Computed values

[r²SCAN ΔSCF] wurtzite aluminum nitride, hydrogen interstitial neighboring hafnium on the aluminum site (H(i)–Hf(Al)), charge 0, atom: N with 4 Al at 1.91 to 1.94 Å, 3.0 Å from the defect (remark: such values missed their lab check): binding-energy shift of the N 1s photoemission peak from its position in the defect-free material = 0.31 eV, initial-state component of the nitrogen 1s XPS chemical shift, referenced to the defect-free host = 0.44 eV, core-hole screening component of the nitrogen 1s XPS chemical shift vs. the defect-free crystal = -0.13 eV